First-principles data

Task: estimate the DFT (r2SCAN) result for TiRuP in Pnma.
Answer: stiffness matrix element C44 116 GPa, stiffness matrix element C55 125 GPa and stiffness matrix element C66 108 GPa

Q: What does r²SCAN+rVV10 give for monoclinic thallium mercury protactinium selenide (Tl3Hg2PaSe6) in #12?
A: The theoretical band gap is 1.06 eV.

Task: estimate the r²SCAN+rVV10 result for orthorhombic tantalum iridium selenide (TaIrSe4) in #31.
Answer: electron effective mass m* 0.97 mₑ

Q: What does r²SCAN+U give for CrTa2O5N in Pc?
A: The E_f is -2.61 eV/atom.